| crystal | space group | method | maximum distance from O to its first-shell neighbors [Å] |
|---|---|---|---|
| Si2N2O | Cmc21 | PBEsol | 1.633 |